DFT results

Q: What does r²SCAN give for RaSm63 (Fm-3m)?
A: The volume is 34.3 A^3/atom.

Q: What does HSE06 give for Zn3(AsO4)2 (Cmce)?
A: The calculated band gap is 3.84 eV.